Simulation summary

crystal  functional  remark  computed electronic band gap, tail states included [eV]
amorphous Al_1Sn_2Zn_4O_x  DD-RSH-CAM (Thomas-Fermi range)  a learned potential made the glass; not checked against measurements; this method's gaps are too wide, to judge by measurements on In-Ga-Zn oxides; larger cells give narrower gaps  4.56